Simulation summary

rhombohedral BaTiO3 by DFT (PBE) → energy difference ΔE with respect to the Amm2 phase -0.41 meV atom⁻¹
ordered SrZr0.5Hf0.5O3 in No. 8 by SevenNet-l3i5 (machine-learned potential) → energy difference ΔE with respect to the Amm2 phase 0.00 meV atom⁻¹